Computed values

Within r2SCAN molecular dynamics, the recoil ejection of H from the surface of dimerized Si0.5Ge0.5(100) (2×1) with one H adsorbed on every dimer atom (kick 50° from the outward normal at a random open azimuth to the outermost H, which has 1 H-Ge bond to the surface, 1.22 nm² cell at 0 K, single trajectory after a 4.046 eV recoil) is found to have a local moment μ_H (within atomic spheres, t = 3.5 fs) of 0.00 μB, a local moment μ_H (within atomic spheres, t = 10.19 fs) of 0.34 μB, a local moment μ_H (within atomic spheres, t = 22.13 fs) of 0.37 μB, a local moment μ_H (within atomic spheres, t = 38.02 fs) of 0.38 μB and a local moment μ_H (within atomic spheres, t = 56.94 fs) of 0.38 μB.
Within r2SCAN molecular dynamics, the recoil ejection of H from the surface of clean Ge(100)-p(2×2) (buckled dimers) + 0.8 HF/nm² (3.259 eV H recoil perpendicular to and away from the surface, site 0.14 Å below the outermost atom, 1 H–Ge surface bond, cell area 1.28 nm², 0 K, one run) is found to have a local moment μ_H (within atomic spheres, t = 2.29 fs) of 0.00 μB, a local moment μ_H (within atomic spheres, t = 5.35 fs) of 0.00 μB, a local moment μ_H (within atomic spheres, t = 9.99 fs) of 0.33 μB and a local moment μ_H (within atomic spheres, t = 16.61 fs) of 0.36 μB.